Crystal, Space group, Case, Method, Remark, Substitution energy [eV]
Ga5Al3N6As2, P3m1, "Ge substituting for As (next to 4 Ga), 1 in 6", MS1, doubtful: it includes the strain energy of another functional's geometry, 0.1
Ba2AgZn3, Fmmm, "Cd substituting for Ag, 1 in 4", PET-MAD-S 1.6 (machine-learned potential), -, 0.0
Fe3Ga2, R-3m, "Ge_Ga center, sublattice concentration 1/14", r²SCAN, doubtful: the reference from which the result counts may be unsound, 0.3
Y2IrIn, P4/mmm, "Zn_In center, sublattice concentration 1/8", r²SCAN, -, 0.6
La3CoBi, R-3m, "In_Bi center, sublattice concentration 1/7", r2SCAN+SOC, doubtful: it includes the strain energy of another functional's geometry, 0.7
MgIn8, I4/mmm, "Cu substituting for Mg, 1 in 4", SOGGA, doubtful: it includes the strain energy of another functional's geometry, 1.0
Cu2C3S3, P-1, "Be substituting for S (site 1 of 3), 1 in 12", HSE06, doubtful: it includes the strain energy of another functional's geometry, 1.6
Ti2Rh, I4/mmm, "Ga_Rh center, sublattice concentration 1/9", r²SCAN, -, 1.3
Mg2Pd8Zn, P4/mmm, "Li_Pd center (site 1 of 3), sublattice concentration 1/32", r²SCAN, -, -0.4
hexagonal close-packed Ti, -, "Cu_Ti center, sublattice concentration 1/36", r²SCAN, -, 0.2
Ta2GaC MAX phase, P63/mmc, "Re substituting for Ta, 1 in 16", optPBE-vdW, -, 1.7
Heusler TiCo2Al, Fm-3m, "Zr substituting for Ti, 1 in 8", LDA, doubtful: it includes the strain energy of another functional's geometry, 0.6
CuGa3As2Se2, P-4m2, "S_As center, sublattice concentration 1/8", HSE06, -, 0.7
ZrNb2N3, P-6m2, "C substituting for N (site 1 of 3), 1 in 24", SevenNet-l3i5 (machine-learned potential), -, 1.4
Ge11SiC4, Pm, "B_C center (site 1 of 4), sublattice concentration 1/8", r²SCAN, doubtful, -1.3
Na2LiTaS4, P-42m, "Zr substituting for Ta, 1 in 4", MACE-MPA-0 (machine-learned potential), -, -0.4
KNaTa2O6, Fm-3m, "Li substituting for Na, 1 in 4", r²SCAN, -, 0.1
ZrCoSi, P4/nmm, "As_Si center, sublattice concentration 1/8", PET-OMat-S (machine-learned potential), -, 0.0
LaPtAuGa2, Cmme, "Ni_Pt center, sublattice concentration 1/6", MACE-MPA-0 (machine-learned potential), -, 1.1
AgAl, R-3m, "Ga_Al center (next to 3 Ag and 9 Al), sublattice concentration 1/16", SevenNet-0 (machine-learned potential), -, 0.1
Ga2AsSb, P3m1, "Al_Ga center (next to 4 Sb), sublattice concentration 1/16", r²SCAN, -, 0.0
Ba2Pt4Ga3Sb, C222, "Sr_Ba center, sublattice concentration 1/6", SevenNet-0 (machine-learned potential), -, 0.0
Ru3CoAl4, P4/mmm, "Pt_Co center, sublattice concentration 1/4", PBEsol, -, -1.2
Ga2Te5, I4/m, "Rh_Ga center, sublattice concentration 1/8", SCAN+rVV10, doubtful: it includes the strain energy of another functional's geometry, 1.2